crystal; system; method; remark; activation energy of the reverse reaction from the separately adsorbed products [eV]
fluorine-assisted abstraction HCOOH* + F* → HCOO* + HF* on Ir(211) precovered with 12.8 F per nm²; supercell area of 1.09 nm²; RPBE//rev-vdW-DF2; "the layer rearranges into a higher form than its reference, and a lower one may exist; an adsorbed state may be short-lived"; 0.35